DFT results

Formula, Symmetry, Theory, Remark, Result
Na3P3O6N3H3·H2O, C2, HSE06, -, computed smallest valence-to-conduction band separation at the same k-point 6.69 eV; computed band gap in the presence of spin-orbit coupling 6.57 eV
Cd3ClI2P, Pm, r2SCAN+rVV10, -, computed smallest valence-to-conduction band separation at the same k-point 1.61 eV; computed band gap in the presence of spin-orbit coupling 1.58 eV
NaHg(SO4)F, C2/c, r²SCAN, -, computed smallest valence-to-conduction band separation at the same k-point 2.57 eV; computed band gap in the presence of spin-orbit coupling 2.43 eV
Pm6S14Si2Zn, P3, r²SCAN, 4f levels left out, computed smallest valence-to-conduction band separation at the same k-point 2.33 eV